{"formula": "Ti₇Mn₂", "sg": "C2/m", "case": "+0.8% isotropic strain within the (001) plane", "xc": "r2SCAN", "volume [Å³ per atom]": 15.6}
{"formula": "VCo₄Ga₃", "sg": "P4/mmm", "xc": "SOGGA11", "volume [Å³ per atom]": 12.6}
{"formula": "TaRhCoPt", "sg": "Pmmm", "case": "uniaxial [001] strain of -1%", "xc": "SevenNet-0 (machine-learned potential)", "volume [Å³ per atom]": 14.4}
{"formula": "Na2SnBrI3", "sg": "I4mm", "case": "at 1.5 GPa", "xc": "PBEsol", "volume [Å³ per atom]": 38.4}